Computed values

Rb2CaSe2O8 (R-3m), -2.25% biaxial strain in the (0001) plane, other dimensions held by HSE → computed bandgap 6.12 eV
Co2Ni3Pt5Cu6 (P1, No. 1), P1 site ordering, fraction of unlike pairs = 62% by r²SCAN → volume per atom 12.6 Å³ per atom
Lu2SeO5 (Aem2, No. 39), lattice fixed to that of Bi2SeO5 by rVV10 → electron effective mass m* 0.94 m_0
Ni2CoAl4 (R-3m, No. 166) by r²SCAN+rVV10 → formation energy per atom -0.14 eV atom⁻¹